Calculated properties

first transition state (TS1) along the pathway by which HF breaks the Zr–O bond of ZrF3-OZr(OH)3 (a cluster representing ZrO2) in water, 3 further explicit waters, etchant at 1 mol/L, a path on which the metal first binds the new group; at this point: Zr-F forms and H transfer by ωB97M-V/SMD//B3LYP-D4 → Zr-O Wiberg bond order (bond to the leaving group) 0.95